At the DFT-r2SCAN level, orthorhombic Cd3Mg2S4Se in Imm2, no. 44 ((001)-plane biaxial strain: +1.5%) shows a largest Se–ligand distance in the first coordination shell of 2.641 Å and a relative change in the (001) interplanar spacing of -2.302 %. At the r²SCAN+D3(BJ) level, monoclinic PtSSe in C2/m, no. 12 ((100)-plane biaxial strain: -1.2%) shows a largest Se–ligand distance in the first coordination shell of 2.501 Å and a relative change in the (100) interplanar spacing of 1.057 %. According to DFT-r2SCAN, orthorhombic Sc2Se2Te in Immm, no. 71 has a largest Se–ligand distance in the first coordination shell of 2.701 Å. At the r²SCAN+D3(BJ) level, monoclinic In4SSe5 in Cm, no. 8 (ε_[010] = -1.2%, uniaxial) shows a largest Se–ligand distance in the first coordination shell of 2.803 Å and an average strain perpendicular to the loading direction of 0.334 %. At the r²SCAN+rVV10 level, alpha-SnSe in Pnma shows a largest Se–ligand distance in the first coordination shell of 2.772 Å. According to DFT-r2SCAN, monoclinic Ca6S5Se in C2/m, no. 12 (under 8 GPa) has a largest Se–ligand distance in the first coordination shell of 2.812 Å and a volume strain εV of -10.18 %. At the DFT-r2SCAN level, HgSb2Se2Cl2 in C2/m (+2.4% biaxial strain in the (001) plane) shows a largest Se–ligand distance in the first coordination shell of 2.807 Å and a relative change in the (001) interplanar spacing of -2.282 %. At the DFT-r2SCAN level, monoclinic AgCaSe4SrY in P2/m, no. 10 ((001)-plane biaxial strain: -0.8%) shows a largest Se–ligand distance in the first coordination shell of 3.078 Å and a relative change in the (001) interplanar spacing of 0.718 %. At the rVV10 level, monoclinic InSbSeTe2 in C2/m, no. 12 (ε_[010] = +2%, uniaxial) shows a largest Se–ligand distance in the first coordination shell of 3.274 Å and an average strain perpendicular to the loading direction of -0.749 %. According to r²SCAN+D3(BJ), monoclinic P2Se in P21/m, no. 11 ((001)-plane biaxial strain: +0.75%) has a largest Se–ligand distance in the first coordination shell of 2.320 Å and a relative change in the (001) interplanar spacing of -0.365 %. According to DFT-r2SCAN, orthorhombic Cu2GeSe3 in Imm2 (-0.5% biaxial strain in the (010) plane) has a largest Se–ligand distance in the first coordination shell of 2.499 Å and a relative change in the (010) interplanar spacing of 0.371 %. According to DFT-r2SCAN, Cu2HgZrSe2Te2 in Fmm2 (+2% biaxial strain in the (100) plane) has a largest Se–ligand distance in the first coordination shell of 2.774 Å and a relative change in the (100) interplanar spacing of -2.065 %. According to DFT-r2SCAN, orthorhombic Mg3SSe2 in Immm, no. 71 ((001)-plane biaxial strain: +1%) has a largest Se–ligand distance in the first coordination shell of 2.757 Å and a relative change in the (001) interplanar spacing of -0.513 %. According to HSE06+D3, orthorhombic Sb2Se3 ((010)-plane biaxial strain: -2%) has a largest Se–ligand distance in the first coordination shell of 2.775 Å and a relative change in the (010) interplanar spacing of 0.907 %. According to DFT-r2SCAN, BaScAgS2Se in Cmcm has a largest Se–ligand distance in the first coordination shell of 2.794 Å. According to DFT-r2SCAN, Sc2CuAgSe4 in Cm (at 1.5 GPa) has a largest Se–ligand distance in the first coordination shell of 2.799 Å and a volume strain εV of -2.610 %. At the DFT-r2SCAN level, orthorhombic CuNaSe in Cmcm, no. 63 (under 8 GPa) shows a largest Se–ligand distance in the first coordination shell of 2.258 Å and a volume strain εV of -18.11 %. According to r²SCAN+D3(BJ), monoclinic Mo3SSe4Te in Cm, no. 8 ((100)-plane biaxial strain: -1.2%) has a largest Se–ligand distance in the first coordination shell of 2.543 Å and a relative change in the (100) interplanar spacing of 1.042 %. According to DFT-r2SCAN, monoclinic In4SSe in C2/m, no. 12 ((001)-plane biaxial strain: +1%) has a largest Se–ligand distance in the first coordination shell of 2.952 Å and a relative change in the (001) interplanar spacing of -1.240 %. At the DFT-r2SCAN level, monoclinic AsP2SeY4 in P2/m, no. 10 ((001)-plane biaxial strain: -0.75%) shows a largest Se–ligand distance in the first coordination shell of 2.928 Å and a relative change in the (001) interplanar spacing of 0.547 %. According to HSE06+D3, monoclinic BrSeV in P21/m, no. 11 (under 4 GPa) has a largest Se–ligand distance in the first coordination shell of 2.474 Å and a volume strain εV of -11.31 %. At the DFT-r2SCAN level, monoclinic Hg2Se3TeZn2 in Cm, no. 8 ((001)-plane biaxial strain: -1.2%) shows a largest Se–ligand distance in the first coordination shell of 2.661 Å and a relative change in the (001) interplanar spacing of 1.408 %. At the r²SCAN+D3(BJ) level, monoclinic Ga2InSeTe2 in Cm, no. 8 ((001)-plane biaxial strain: -1.5%) shows a largest Se–ligand distance in the first coordination shell of 2.653 Å and a relative change in the (001) interplanar spacing of 1.635 %. According to r²SCAN+D3(BJ), orthorhombic AsGeSe in Pnna, no. 52 ((001)-plane biaxial strain: +3%) has a largest Se–ligand distance in the first coordination shell of 2.393 Å and a relative change in the (001) interplanar spacing of -3.016 %. At the DFT-r2SCAN level, Sc3Se2S in Immm shows a largest Se–ligand distance in the first coordination shell of 2.840 Å. According to r²SCAN+D3(BJ), monoclinic S4Se2Sn2Zr in Cm, no. 8 ((010)-plane biaxial strain: +1.5%) has a largest Se–ligand distance in the first coordination shell of 2.828 Å and a relative change in the (010) interplanar spacing of -0.425 %. According to DFT-r2SCAN, monoclinic Se2SnTe2Zn2 in P2, no. 3 (under 4 GPa) has a largest Se–ligand distance in the first coordination shell of 2.556 Å and a volume strain εV of -8.284 %. At the r²SCAN+D3(BJ) level, orthorhombic HgSe in Pnma, no. 62 shows a largest Se–ligand distance in the first coordination shell of 2.632 Å. At the DFT-HSE06 level, orthorhombic Cs4Li2Na2Se3Te in Fmm2, no. 42 (under 3 GPa) shows a largest Se–ligand distance in the first coordination shell of 2.790 Å and a volume strain εV of -11.62 %. According to DFT-r2SCAN, orthorhombic Ag2GeHgSe2Te2 in Fmm2, no. 42 (ε_[100] = +3%, uniaxial) has a largest Se–ligand distance in the first coordination shell of 2.893 Å and an average strain perpendicular to the loading direction of -1.090 %. According to DFT-HSE06, monoclinic Cd4MgSe5TeZn in Cm, no. 8 ((001)-plane biaxial strain: -3%) has a largest Se–ligand distance in the first coordination shell of 2.684 Å and a relative change in the (001) interplanar spacing of 3.212 %. According to r²SCAN+D3(BJ), monoclinic As2Se3 in P21/c, no. 14 ((010)-plane biaxial strain: +1.5%) has a largest Se–ligand distance in the first coordination shell of 2.453 Å and a relative change in the (010) interplanar spacing of -0.681 %.